DFT results

formula & case & functional & remark & result \\
\hline
TiF$_{4}$ + SiCl$_{3}$ → TiF$_{3}$ + SiCl$_{3}$F (abstraction, gas phase) & - & transition-state theory with Eckart tunneling on r2SCAN-D4//ωB97X-D3(BJ) & not checked against measurements & decadic logarithm of the reaction rate constant in cm³ per molecule per second at 100 °C in the high-pressure limit -18.1; decadic logarithm of the reaction rate constant in cm³ per molecule per second at 200 °C in the high-pressure limit -17.3; decadic logarithm of the reaction rate constant in cm³ per molecule per second at 300 °C in the high-pressure limit -16.7; decadic logarithm of the reaction rate constant in cm³ per molecule per second at 400 °C in the high-pressure limit -16.3 \\
the gas-phase reaction RuO4 + Si(CH3)(OSiH3)3 → RuO3(OSi(OSiH3)3)(CH3) & second reactant: a molecular model of a methyl; surface modeled: a low-k organosilicate & transition-state theory with Eckart tunneling on PW6B95-D3(BJ)//ωB97X-D3(BJ) & not checked against measurements; spin-contaminated & decadic logarithm of the reaction rate constant in cm³ per molecule per second at 100 °C in the high-pressure limit -46.9; decadic logarithm of the reaction rate constant in cm³ per molecule per second at 200 °C in the high-pressure limit -40.1; decadic logarithm of the reaction rate constant in cm³ per molecule per second at 300 °C in the high-pressure limit -35.7; decadic logarithm of the reaction rate constant in cm³ per molecule per second at 400 °C in the high-pressure limit -32.5 \\
gas-phase ligand-exchange reaction TiF$_{4}$ + SiH$_{2}$Cl$_{2}$ → TiHF$_{3}$ + SiHCl$_{2}$F & - & transition-state theory with Eckart tunneling on PBE0-D3(BJ)//ωB97X-D3(BJ) & not checked against measurements & decadic logarithm of the reaction rate constant in cm³ per molecule per second at 100 °C in the high-pressure limit -27.6; decadic logarithm of the reaction rate constant in cm³ per molecule per second at 200 °C in the high-pressure limit -24.9; decadic logarithm of the reaction rate constant in cm³ per molecule per second at 300 °C in the high-pressure limit -23.0; decadic logarithm of the reaction rate constant in cm³ per molecule per second at 400 °C in the high-pressure limit -21.7 \\
gas-phase reaction MoO2Br2 + SiH(OSiH3)3 → Mo(OSi(OSiH3)3)(OH)Br2 & second reactant: a molecular model of a hydride; surface modeled: silica & transition-state theory with Eckart tunneling on ωB97M-V//ωB97X-D3(BJ) & not checked against measurements; needs a change of spin, so may be far slower & singlet-channel log₁₀[k$_{∞}$(100 °C)/(cm³ molecule⁻¹ s⁻¹)] -41.6; singlet-channel log₁₀[k$_{∞}$(200 °C)/(cm³ molecule⁻¹ s⁻¹)] -36.3; singlet-channel log₁₀[k$_{∞}$(300 °C)/(cm³ molecule⁻¹ s⁻¹)] -32.7; singlet-channel log₁₀[k$_{∞}$(400 °C)/(cm³ molecule⁻¹ s⁻¹)] -30.2 \\
the gas-phase reaction MoF6 + SiH(NH2)3 → MoHF5 + SiF(NH2)3 & second reactant: a molecular model of a hydride on nitride; surface modeled: silicon nitride & transition-state theory with Eckart tunneling on ωB97M-V//ωB97X-D3(BJ) & not checked against measurements & decadic logarithm of the reaction rate constant in cm³ per molecule per second at 100 °C in the high-pressure limit -19.3; decadic logarithm of the reaction rate constant in cm³ per molecule per second at 200 °C in the high-pressure limit -18.3; decadic logarithm of the reaction rate constant in cm³ per molecule per second at 300 °C in the high-pressure limit -17.7; decadic logarithm of the reaction rate constant in cm³ per molecule per second at 400 °C in the high-pressure limit -17.2 \\
the gas-phase oxidative addition MoCp2 + Si2H6 → Mo(SiH3)2Cp2 & - & transition-state theory with Eckart tunneling on PBE0-D3(BJ)//ωB97X-D3(BJ) & the same calculation in ωB97M-V missed its lab check on rates; needs a change of spin, so may be far slower; may be far slower at low pressure; a path in another spin may be far faster & log10 of the high-pressure rate constant k$_{∞}$ (cm³ molecule⁻¹ s⁻¹) on the triplet potential energy surface at T = 100 °C -19.7; log10 of the high-pressure rate constant k$_{∞}$ (cm³ molecule⁻¹ s⁻¹) on the triplet potential energy surface at T = 200 °C -18.6; log10 of the high-pressure rate constant k$_{∞}$ (cm³ molecule⁻¹ s⁻¹) on the triplet potential energy surface at T = 300 °C -17.9; log10 of the high-pressure rate constant k$_{∞}$ (cm³ molecule⁻¹ s⁻¹) on the triplet potential energy surface at T = 400 °C -17.3 \\
gas-phase reaction Ga(CH$_{3}$)$_{3}$ + HCOOH → Ga(HCOO)(CH$_{3}$)$_{2}$ + CH$_{4}$ & - & transition-state theory with Eckart tunneling on PW6B95-D3(BJ)//ωB97X-D3(BJ) & the same calculation in ωB97M-V missed its lab check on rates; overstated, as the saddle lies below the reactants & decadic logarithm of the reaction rate constant in cm³ per molecule per second at 100 °C in the high-pressure limit -12.3; decadic logarithm of the reaction rate constant in cm³ per molecule per second at 200 °C in the high-pressure limit -12.8; decadic logarithm of the reaction rate constant in cm³ per molecule per second at 300 °C in the high-pressure limit -13.0; decadic logarithm of the reaction rate constant in cm³ per molecule per second at 400 °C in the high-pressure limit -13.1 \\
the gas-phase insertion SiCl(CH3)3 + SiH2 → CH3Si(CH3)2SiH2Cl & - & transition-state theory with Eckart tunneling on ωB97M-V//ωB97X-D3(BJ) & this method missed its lab check on rates; overstated, as the saddle lies below the reactants; may be far slower at low pressure & decadic logarithm of the reaction rate constant in cm³ per molecule per second at 100 °C in the high-pressure limit -14.0; decadic logarithm of the reaction rate constant in cm³ per molecule per second at 200 °C in the high-pressure limit -14.0; decadic logarithm of the reaction rate constant in cm³ per molecule per second at 300 °C in the high-pressure limit -14.0; decadic logarithm of the reaction rate constant in cm³ per molecule per second at 400 °C in the high-pressure limit -13.9 \\